{"compound": "B2 GdCu", "method": "r²SCAN", "g(E_F) [per eV per atom]": 0.51}
{"compound": "monoclinic Sr2Cu2In3", "space_group": "C2/m, no. 12", "method": "r²SCAN", "g(E_F) [per eV per atom]": 0.44}
{"compound": "monoclinic La3Zn2Ga4", "space_group": "C2/m, no. 12", "method": "r²SCAN", "g(E_F) [per eV per atom]": 0.60}
{"compound": "hexagonal Ba5SrCa5", "space_group": "P-6m2, no. 187", "method": "r²SCAN", "g(E_F) [per eV per atom]": 0.74}